formula & space group & method & B$_0$ [GPa] \\
\hline
Ca$_4$LaO(BO$_3$)$_3$ & Cm & PBE0 & 100 \\